| compound | space group | theory | optical dielectric constant (real part, 633 nm) | imaginary part of the dielectric function at 633 nm |
|---|---|---|---|---|
| Ca$_{2}$PdPt$_{4}$Si$_{3}$ | P$\bar{4}$m2 | r²SCAN | -6.0 | 17 |
| La$_{3}$Ag$_{4}$Au$_{4}$ | Immm | r²SCAN | -7.3 | 10 |
| Y$_{3}$AgAu$_{2}$ | P4/mmm | r²SCAN | -3.9 | 5.6 |
| ScCmO$_{4}$ | P4/mmm | r²SCAN | 1.8 | 5.5 |
| Y$_{2}$TaRu$_{5}$B$_{2}$ | P4/mbm | r²SCAN | 12 | 16 |
| RhPd$_{3}$ | I4/mmm | r²SCAN | -20 | 26 |
| WMo3 | Pm-3n | r²SCAN | -10 | 37 |
| Co$_{2}$ZnGa | P4/mmm | r²SCAN | 1.8 | 19 |
| CuAu$_{6}$Sb | P4/mmm | r²SCAN | -13 | 13 |
| VWIr$_{6}$ | P4/mmm | r²SCAN | 0.99 | 46 |
| ZrCoPdIn | F$\bar{4}$3m | r²SCAN | 7.0 | 16 |
| Mg$_{5}$Ni | Pmma | r²SCAN | -19 | 22 |
| Mg$_{3}$Au$_{2}$Ga$_{2}$ | Cmmm | r²SCAN | -21 | 15 |
| TiCu$_{4}$Zn | F$\bar{4}$3m | r²SCAN | -3.6 | 24 |
| Sc$_{2}$BiTe | Pbcm | r2SCAN+rVV10 | 8.4 | 10 |
| Ti$_{4}$Co$_{5}$Al | P4/mmm | r²SCAN | 14 | 20 |
| Y$_{2}$Ag$_{5}$Zn$_{12}$ | R$\bar{3}$m | r²SCAN | -8.9 | 13 |
| Y4As2TeSe | P2/m | r2SCAN+rVV10 | 4.3 | 1.9 |
| ScNiRhSi$_{2}$ | I$\bar{4}$m2 | r²SCAN | -2.4 | 17 |
| HfWAl$_{6}$ | P4/mmm | r²SCAN | 12 | 25 |
| BaCa$_{2}$LaTe$_{4}$ | P2/m | r2SCAN+rVV10 | 5.0 | 0.59 |
| TiNb$_{3}$Mn$_{4}$ | P4/mmm | r²SCAN | 21 | 44 |
| KRuP | P4/nmm | r2SCAN+rVV10 | 7.0 | 7.7 |
| Ni$_{12}$AlSb$_{3}$ | P4/mmm | r²SCAN | -12 | 23 |